[r²SCAN] Ta at the coherent interface of Rh(111) with Ru(0001), one solute atom per 0.75 nm², matched at 1:1 surface cells, rotated by 0°, Ru strained by -0.6% and -0.6% (remark: not checked against measurements; an idealized interface, with no sites tried inside the Ru; the host has moments that may be an artifact; the conductor would break within itself first): fracture-surface segregation energy of a solute in Rh, from a bulk substitutional site to the Rh fracture surface, negative if bound = -0.40 eV